An O atom (bonded to 1 Ga and 2 Zn; 2.72 Å from the defect) at an O vacancy holding one H (charge -1; as H on metal; the missing O was bonded to 4 Zn; nearest metals Zn at 1.7 Å, Zn at 2.1 Å, Zn at 2.2 Å, Zn at 2.7 Å and Ga at 3.1 Å) in amorphous gallium zinc oxide with an atomic Ga:Zn ratio of 1:5 was studied in LAK on r2SCAN geometries (remark: such values missed their lab check; a learned potential made the glass; it may ionize in a larger cell; metals trap two of the electrons, and in HSE06 such forms are almost never as stable as charge +1), where its NQCC C_Q for ¹⁷O equals 4.16 MHz.
Within ωB97M-V//ωB97X-D3(BJ), the gas-phase reaction IrH$_{3}$⁻ → IrH$_{2}$ + H⁻ (remark: not checked against measurements) is found to have a ΔE of dissociation at 0 K of 3.30 eV.
Within transition-state theory on rev-vdW-DF2//r2SCAN+rVV10, the reaction O-H* + MoO2Cl2 → O-MoO2Cl* + HCl at a full inhibitor layer of acetic acid (bound by AcOH + OH* → C2H3O2* + H2O; 3.4 per nm²) on amorphous SiO$_{2}$ with 4.1 OH/nm² (1.45 nm² periodic slab, gas held at 10 Pa) (remark: not checked against measurements; one patch of a glass that a learned potential made; the slab has a lower form; with estimated vibrations) is found to have an Arrhenius E$_{a}$ of the reaction from the adsorbed state at 400 °C of 1.40 eV, a log k (base 10, k in s⁻¹) for the surface reaction from the adsorbed state at 400 °C of 2.7, a decadic logarithm of the reverse reaction rate constant, k in s⁻¹, at 400 °C of 8.0 and a log10 of the reaction probability per surface collision at 400 °C of -10.7.
Within HSE06, substitutional antimony on the beryllium site in alpha-BeO is found to have a maximum stable charge state of 3 e and a lowest thermodynamically stable charge state of -5 e.
Within ωB97X-D3(BJ), the transition state of the gas-phase oxidative addition Ir(acac) + SiH2Cl2 → Ir(SiH2Cl)(acac)Cl (singlet path; acac: acetylacetonate) is found to have a breaking Si–Cl bond length of 2.08 Å, a Mayer bond order of the breaking Si–Cl bond of 1.01, a length of the developing iridium–silicon bond of 3.30 Å, a Mayer bond order of the forming Ir-Si bond of 0.09, a length of the developing iridium–chlorine bond of 2.36 Å and a Mayer bond order of the forming Ir-Cl bond of 0.45.
the gas-phase dissociation AsOCl3 → AsOCl2 + Cl was studied in CCSD(T)//ωB97X-D3(BJ) (remark: not checked against measurements), where its bond cleavage energy at 0 K equals 2.94 eV.
Al_6 on Si(111) terminated with 1 ML CH$_{3}$, counted as one CH$_{3}$ per top Si atom (non-reacted adsorption configuration) was studied in r2SCAN+rVV10 (remark: this method missed its lab check), where its energy of the heaped or upright form less the flat-lying form equals -0.88 eV.
An ordered monolayer of the phosphonic acid C4H11O3P (R-PO(OH)2 → RPO3H* + ½ H2, R = butyl) on pristine W(110) (areal density 4.72 nm⁻², 1-molecule supercell) was studied in rev-vdW-DF2 (remark: this kind of calculation missed its lab check), where its film thickness from the topmost atom of the uncoated substrate to the topmost atom of the monolayer, ignoring hydrogen equals 7.4 Å.
the aqueous equilibrium C4H6O5 ⇌ C4H5O5⁻ + H⁺ (ligand, in any protonation state: L-malate) was studied in DLPNO-CCSD(T)/CBS//B3LYP-D4 plus ωB97M-V/SMD solvation with no outer waters and a literature proton hydration energy (remark: the same calculation in ωB97M-V/SMD missed its lab check; the method's mean absolute error on like measurements is 3.2 log units), where its pKa (25 °C) equals 3.3.
the gas-phase reaction [SrH2]2 → 2 SrH2 was studied in PBE0-D3(BJ) (remark: not checked against measurements), where its 298 K dissociation enthalpy equals 237.9 kJ mol⁻¹ and its ΔS$_{rxn}$ at 298 K and 1 bar equals 156 J/(mol K).
the reaction C2H4* → CH2CH* + H* on Si-terminated C54-TiSi2(111) was studied in optB88-vdW//rev-vdW-DF2 (remark: the same calculation in rev-vdW-DF2 missed its lab check), where its activation energy (E$_{a}$) relative to the adsorbed reactant state equals 0.74 eV and its E$_{TS}$ relative to the gas-phase reactant equals -0.03 eV.
The reaction Mg(C5H5)2(g) → MgC5H5* + C5H5* (dissociative adsorption; MgC5H5 goes to the As atom and C5H5 to the Al atom) at two bonded surface atoms (bare Al and bare As) on adsorbate-free AlAs(110) (lateral cell area of 1.36 nm²) was studied in rev-vdW-DF2//r2SCAN+rVV10 (remark: r2SCAN+rVV10 missed its lab check on barriers; the saddle covers only part of the step), where its activation energy from the adsorbed state equals 0.12 eV and its transition-state energy relative to the separated reactants equals -0.81 eV.
the aqueous reaction HF + [SiH(OH)(BH3)(SiH3)]⁻ → [SiF(OH)(BH3)(SiH3)]⁻ + H2 (1 molar in pure water, molecules treated as undissociated, explicit solvent omitted) was studied in PBE0-D3(BJ)/SMD//B3LYP-D4 (remark: ωB97M-V favors borates' fluorination far too much, to judge by measurements; the continuum hydrates HF too weakly; continuum solvation is poor at so high a charge), where its reaction Gibbs energy Δ$_{r}$G at 25 °C equals -110.6 kJ mol⁻¹.
Within optB88-vdW//rev-vdW-DF2, the surface reaction between Al(CH$_{3}$)$_{3}$Cl* and MoOCl$_{3}$* giving Al(CH$_{3}$)$_{2}$Cl* and MoO(CH$_{3}$)Cl$_{3}$* on molybdenum (321) (remark: the same calculation in rev-vdW-DF2 missed its lab check; only an estimate, as no saddle converged; further bonds break past the saddle) is found to have an activation energy relative to the separately adsorbed reactants of 0.71 eV.
Within harmonic transition-state theory on RPBE//rev-vdW-DF2, CCHCC(ads) → CHC(ads) + C2(ads) on Co(0001) is found to have a log10 of the forward rate coefficient in s⁻¹ at 200 °C of 0.4, a log10 of the forward rate coefficient in s⁻¹ at 300 °C of 2.7, a log10 of the forward rate coefficient in s⁻¹ at 400 °C of 4.3 and a common logarithm of the rate constant of the back reaction in s⁻¹ per site, at 300 °C and unit coverages of 4.4.
a pair of neutral Cs and Pt atoms in vacuum (state: lowest found, energy reference: free atoms) was studied in scalar-relativistic Hartree-Fock (remark: not checked against measurements; lacks spin-orbit coupling, which matters here), where its E$_{int}$ at R = 1.2 Å equals 143.1 eV, its E$_{int}$ at R = 1.3 Å equals 91.71 eV, its E$_{int}$ at R = 1.4 Å equals 59.00 eV, its E$_{int}$ at R = 1.5 Å equals 37.90 eV, its E$_{int}$ at R = 1.6 Å equals 24.16 eV and its E$_{int}$ at R = 1.8 Å equals 9.401 eV.